DFT results

- monoclinic K6Na6Bi3Sb [Cm]: DFT-PBEsol excess enthalpy over a mechanical mixture of P3m1 K3Na3Bi2 and P3m1 K3Na3Sb2 1.374 meV/atom